Calculated properties

Compound & Symmetry & Case & Method & Remark & Bulk modulus [GPa] & experiment \\
\hline
Cd4HgSe5 & I-4 & - & Stillinger-Weber (force field) & - & 53 & - \\
monoclinic Cs₂SiS₃ & C2/m, #12 & - & DFT-PBEsol & - & 16 & - \\
trigonal ReAg₂F₆ & P3̄m1, #164 & - & SevenNet-0+D3(BJ) (machine-learned potential) & doubtful: it relaxed to a cell whose proportions differ from the given one's by over 8% & 55 & - \\
tetragonal Pb₂In₄RhLa₂ & I4/mmm, #139 & - & DFT-PBEsol & - & 67 & - \\
rhombohedral CoLa₂CaO₆ & R3̄, #148 & - & MACE-MPA-0 (machine-learned potential) & - & 111 & - \\
tetragonal Pt₂PdFe₂Mn & P4mm, #99 & - & DFT-PBEsol & not the ground state & 204 & - \\
rhombohedral BiAg₃Rb₂NaSb & R3m, #160 & - & PET-OMat-S (machine-learned potential) & - & 8 & - \\
cubic TaZrK₂S₆ & Fm3̄m, #225 & - & DFT-HSE06 & - & 79 & - \\
tetragonal Cs₂N₃Br & P4/mbm, #127 & - & SevenNet-0 (machine-learned potential) & - & 11 & - \\
orthorhombic Hf₃N₄ & Pnma, #62 & - & MACE-MPA-0 (machine-learned potential) & - & 188 & Hf3N4 (phase not stated): bulk modulus 227 GPa \\
diamond-cubic Ge & Fd-3m & - & DFT-PBEsol & - & 68 & bulk modulus 76.8 GPa \\
monoclinic ordered Hf₀.₅Zr₀.₅S₁.₅Se₀.₅ & Pm, #6 & - & rev-vdW-DF2 & - & 36 & - \\
monoclinic GaBr₂I & C2/m, #12 & using the ScBr₂I cell parameters & r2SCAN+D3(BJ) & - & 11 & - \\
tetragonal Pd₆CrHf & P4/mmm, #123 & - & MACE-MPA-0 (machine-learned potential) & - & 161 & - \\
orthorhombic TiBa₂OS₃ & Immm, #71 & - & DFT-PBEsol & - & 75 & - \\
tetragonal CaK₂H₄ & I4/mmm, #139 & - & DFT (LDA) & - & 24 & - \\